Ca₂UPuN₄ (space group No. 10) | r2SCAN | resistivity times mean free path along worst axis: 143 ×10⁻¹⁶ Ω m² | spin polarisation of current: 100 %